Calculated properties

With PET-MAD-S 1.6 (machine-learned potential), we obtain for Lu6AuIn (Pm-3) an elastic constant C11 of 132.1 GPa, an elastic constant C12 of 42.22 GPa and an elastic constant C44 of -155.2 GPa.
With DFT-PBE, we obtain for Cr (Fm-3m) (remark: doubtful: the cell is unstable against strain in DFT) an elastic constant C11 of 28.17 GPa, an elastic constant C12 of 347.1 GPa and an elastic constant C44 of -81.40 GPa.
Calculations on As4S3Te3 (R3m) with MACE-MPA-0+D3(BJ) (machine-learned potential) yield an elastic constant C11 of 52.55 GPa, an elastic constant C12 of 63.91 GPa, an elastic constant C13 of 22.80 GPa, an elastic constant C33 of 45.65 GPa and an elastic constant C44 of 7.89 GPa.
With PET-OMat-S (machine-learned potential), we obtain for TiWNiCu (P4mm) an elastic constant C11 of 174.1 GPa, an elastic constant C12 of 224.8 GPa, an elastic constant C13 of 164.8 GPa, an elastic constant C33 of 246.4 GPa and an elastic constant C44 of 80.46 GPa.
Calculations on Ag₃Cu₂CoSn₂ (R3m) with MACE-MPA-0 (machine-learned potential) yield an elastic constant C11 of 127.8 GPa, an elastic constant C12 of 86.62 GPa, an elastic constant C13 of 68.16 GPa, an elastic constant C33 of 127.9 GPa and an elastic constant C44 of -4.16 GPa.
With MACE-MPA-0 (machine-learned potential), we obtain for TiTaC (R3m) an elastic constant C11 of 366.2 GPa, an elastic constant C12 of 142.8 GPa, an elastic constant C13 of 97.50 GPa, an elastic constant C33 of 280.5 GPa and an elastic constant C44 of -10.71 GPa.
Calculations on GaVGe₂ (P3m1) with PET-OMat-S (machine-learned potential) yield an elastic constant C11 of 58.80 GPa, an elastic constant C12 of 68.99 GPa, an elastic constant C13 of 50.72 GPa, an elastic constant C33 of 107.2 GPa and an elastic constant C44 of 22.55 GPa.
Calculations on MgHg2PAs (P3m1) with PET-MAD-S 1.6 (machine-learned potential) yield an elastic constant C11 of 70.89 GPa, an elastic constant C12 of 61.78 GPa, an elastic constant C13 of 39.41 GPa, an elastic constant C33 of 82.77 GPa and an elastic constant C44 of 6.95 GPa.
Calculations on Ca₃SiS (P3m1) with DFT-PBEsol (remark: doubtful: the cell is unstable against strain in DFT) yield an elastic constant C11 of 37.02 GPa, an elastic constant C12 of 54.74 GPa, an elastic constant C13 of 5.94 GPa, an elastic constant C33 of 24.46 GPa and an elastic constant C44 of -45.83 GPa.
With rigid-ion Morse (force field), we obtain for Mg₂ZrO₄ (Fd3̄m) an elastic constant C11 of 139.6 GPa, an elastic constant C12 of 152.5 GPa and an elastic constant C44 of 84.63 GPa.
Calculations on SiMoN₂ (P4/mmm) with PET-OMAD-S (machine-learned potential) yield an elastic constant C11 of 394.1 GPa, an elastic constant C12 of 270.9 GPa, an elastic constant C13 of 156.4 GPa, an elastic constant C33 of 403.2 GPa and an elastic constant C44 of -44.71 GPa.
With SevenNet-0 (machine-learned potential), we obtain for AlB₂ (P6/mmm) an elastic constant C11 of 390.7 GPa, an elastic constant C12 of 177.8 GPa, an elastic constant C13 of 44.93 GPa, an elastic constant C33 of 318.4 GPa and an elastic constant C44 of -14.26 GPa.